First-principles data

Compound & Symmetry & System & Theory & Result \\
\hline
C$_{31}$H$_{19}$N$_3$ & Cc & -1% biaxial strain in the (001) plane & rVV10 & longest N–neighbour distance in the first coordination sphere 1.419 Å; out-of-plane strain normal to (001) 1.500 % \\
silver dicyanamide & Pnma & -1.2% biaxial strain in the (100) plane & r2SCAN meta-GGA & longest N–neighbour distance in the first coordination sphere 1.287 Å; out-of-plane strain normal to (100) 0.756 % \\